DFT results

According to MACE-MPA-0 (machine-learned potential), Mg7SnO8 (R-3m) has a second-order elastic constant C44 of 30.06 GPa, a Poisson's ratio from the Hill-averaged bulk and shear moduli of 0.309, a polycrystalline P-wave velocity of 7.352 km/s, a transverse elastic wave velocity in the polycrystal of 3.867 km/s and a θD from elastic constants of 589.1 K. According to PET-OMat-S (machine-learned potential), Ta3B2 (P4/mbm, no. 127) has a second-order elastic constant C44 of 188.1 GPa, a Poisson's ratio from the Hill-averaged bulk and shear moduli of 0.231, a polycrystalline P-wave velocity of 5.782 km/s, a transverse elastic wave velocity in the polycrystal of 3.421 km/s and a θD from elastic constants of 483.2 K. According to r2SCAN, TlZnAgPd (F-43m, no. 216) has a second-order elastic constant C44 of 11.28 GPa and a Poisson's ratio from the Hill-averaged bulk and shear moduli of 0.477. According to PET-OMAD-S (machine-learned potential), Al6InP6Sb (R3m, no. 160) has a second-order elastic constant C44 of 31.41 GPa, a Poisson's ratio from the Hill-averaged bulk and shear moduli of 0.296, a Vickers hardness (empirical model) of 5.286 GPa, a polycrystalline P-wave velocity of 6.217 km/s, a transverse elastic wave velocity in the polycrystal of 3.348 km/s and a θD from elastic constants of 396.0 K. At the PET-OMAD-S (machine-learned potential) level, TlRhS2 (R3m) shows a second-order elastic constant C44 of 18.51 GPa, a Poisson's ratio from the Hill-averaged bulk and shear moduli of 0.342, a polycrystalline P-wave velocity of 3.574 km/s, a transverse elastic wave velocity in the polycrystal of 1.754 km/s and a θD from elastic constants of 217.2 K. According to PET-OMat-S (machine-learned potential), Ni6FeCr (P4/mmm, no. 123) has a second-order elastic constant C44 of 131.1 GPa, a Poisson's ratio from the Hill-averaged bulk and shear moduli of 0.259, a polycrystalline P-wave velocity of 5.810 km/s, a transverse elastic wave velocity in the polycrystal of 3.313 km/s and a θD from elastic constants of 492.0 K. At the PET-OMat-S (machine-learned potential) level, V2MnAl (P42/mmc) shows a second-order elastic constant C44 of 71.25 GPa, a Poisson's ratio from the Hill-averaged bulk and shear moduli of 0.311, a polycrystalline P-wave velocity of 6.523 km/s, a transverse elastic wave velocity in the polycrystal of 3.416 km/s and a θD from elastic constants of 485.9 K. According to PBEsol, Hg3ZnS2Te2 (P3m1) (on the lattice of Cd3ZnS2Te2) has a second-order elastic constant C44 of 9.79 GPa, a Poisson's ratio from the Hill-averaged bulk and shear moduli of 0.392, a polycrystalline P-wave velocity of 3.182 km/s, a transverse elastic wave velocity in the polycrystal of 1.343 km/s and a θD from elastic constants of 149.6 K. According to PBEsol, ZnHg2BeTe4 (R3m, no. 160) has a second-order elastic constant C44 of 16.36 GPa, a Poisson's ratio from the Hill-averaged bulk and shear moduli of 0.328, a polycrystalline P-wave velocity of 3.201 km/s, a transverse elastic wave velocity in the polycrystal of 1.621 km/s and a θD from elastic constants of 174.7 K. According to r2SCAN, ZnNa3 (Fm-3m, no. 225) has a second-order elastic constant C44 of 9.64 GPa and a Poisson's ratio from the Hill-averaged bulk and shear moduli of 0.360. At the PET-OMat-S (machine-learned potential) level, Ga6NAs5 (P3m1) shows a second-order elastic constant C44 of 32.44 GPa, a Poisson's ratio from the Hill-averaged bulk and shear moduli of 0.293, a Vickers hardness (empirical model) of 4.590 GPa, a polycrystalline P-wave velocity of 4.499 km/s, a transverse elastic wave velocity in the polycrystal of 2.434 km/s and a θD from elastic constants of 289.6 K. According to PET-OMat-S (machine-learned potential), Fe3Ta2Hf (P4/mmm, no. 123) has a second-order elastic constant C44 of 61.59 GPa, a Poisson's ratio from the Hill-averaged bulk and shear moduli of 0.344, a polycrystalline P-wave velocity of 4.572 km/s, a transverse elastic wave velocity in the polycrystal of 2.232 km/s and a θD from elastic constants of 304.4 K. At the PET-OMat-S (machine-learned potential) level, Ru6FeSb (P4/mmm, no. 123) shows a second-order elastic constant C44 of 108.7 GPa, a Poisson's ratio from the Hill-averaged bulk and shear moduli of 0.295, a polycrystalline P-wave velocity of 5.456 km/s, a transverse elastic wave velocity in the polycrystal of 2.944 km/s and a θD from elastic constants of 403.8 K. At the SOGGA level, ordered AlSb0.5As0.5 (R-3m, no. 166) shows a second-order elastic constant C44 of 23.07 GPa, a Poisson's ratio from the Hill-averaged bulk and shear moduli of 0.298, a Vickers hardness (empirical model) of 4.085 GPa, a polycrystalline P-wave velocity of 4.899 km/s, a transverse elastic wave velocity in the polycrystal of 2.629 km/s and a θD from elastic constants of 292.9 K. According to PET-OMat-S (machine-learned potential), Al2FeV3C2 (P3m1, no. 156) has a second-order elastic constant C44 of 121.9 GPa, a Poisson's ratio from the Hill-averaged bulk and shear moduli of 0.220, a polycrystalline P-wave velocity of 7.878 km/s, a transverse elastic wave velocity in the polycrystal of 4.721 km/s and a θD from elastic constants of 685.5 K. According to MACE-MPA-0 (machine-learned potential), Ag3NiBa2Si2 (P3m1, no. 156) has a second-order elastic constant C44 of 14.73 GPa, a Poisson's ratio from the Hill-averaged bulk and shear moduli of 0.323, a polycrystalline P-wave velocity of 3.549 km/s, a transverse elastic wave velocity in the polycrystal of 1.813 km/s and a θD from elastic constants of 208.2 K. At the PET-MAD-S 1.6 (machine-learned potential) level, Li3BiS4 (I4/mmm) shows a second-order elastic constant C44 of 16.43 GPa, a Poisson's ratio from the Hill-averaged bulk and shear moduli of 0.296, a polycrystalline P-wave velocity of 4.348 km/s, a transverse elastic wave velocity in the polycrystal of 2.342 km/s and a θD from elastic constants of 292.2 K. According to MACE-MPA-0 (machine-learned potential), Ir2PdPtFe6 (P4mm, no. 99) (remark: not the ground state) has a second-order elastic constant C44 of 114.0 GPa, a Poisson's ratio from the Hill-averaged bulk and shear moduli of 0.305, a polycrystalline P-wave velocity of 4.706 km/s, a transverse elastic wave velocity in the polycrystal of 2.494 km/s and a θD from elastic constants of 349.7 K. At the MACE-MPA-0 (machine-learned potential) level, CuAg5O2Te (P4/mmm, no. 123) shows a second-order elastic constant C44 of 0.79 GPa and a Poisson's ratio from the Hill-averaged bulk and shear moduli of 0.461. At the MACE-MPA-0 (machine-learned potential) level, Cd2RhV5 (P-4m2, no. 115) shows a second-order elastic constant C44 of 10.07 GPa and a Poisson's ratio from the Hill-averaged bulk and shear moduli of 0.410. According to PET-OMat-S (machine-learned potential), zirconium disilicide (ZrSi2) (P6422, no. 181) (on the lattice of TaSi2) has a second-order elastic constant C44 of 75.29 GPa, a Poisson's ratio from the Hill-averaged bulk and shear moduli of 0.283, a polycrystalline P-wave velocity of 7.806 km/s, a transverse elastic wave velocity in the polycrystal of 4.292 km/s and a θD from elastic constants of 581.4 K. In the lab, unstrained ZrSi2 (Cmcm) shows a Poisson's ratio of 0.22 and a Debye temperature of 678 K. At the PET-OMat-S (machine-learned potential) level, Co4WNb5 (P4/mmm, no. 123) (on the lattice of Nb5WMo4) shows a second-order elastic constant C44 of 46.97 GPa, a Poisson's ratio from the Hill-averaged bulk and shear moduli of 0.373, a polycrystalline P-wave velocity of 5.073 km/s, a transverse elastic wave velocity in the polycrystal of 2.284 km/s and a θD from elastic constants of 298.5 K. According to PET-MAD-S 1.6 (machine-learned potential), ordered Zr0.5Ti1.5BiP (P3m1, no. 156) has a second-order elastic constant C44 of 90.87 GPa, a Poisson's ratio from the Hill-averaged bulk and shear moduli of 0.245, a polycrystalline P-wave velocity of 5.016 km/s, a transverse elastic wave velocity in the polycrystal of 2.915 km/s and a θD from elastic constants of 357.8 K. At the MACE-MPA-0 (machine-learned potential) level, Ta3Ir4Ag (P4/mmm) shows a second-order elastic constant C44 of 78.14 GPa, a Poisson's ratio from the Hill-averaged bulk and shear moduli of 0.340, a polycrystalline P-wave velocity of 4.122 km/s, a transverse elastic wave velocity in the polycrystal of 2.032 km/s and a θD from elastic constants of 267.7 K.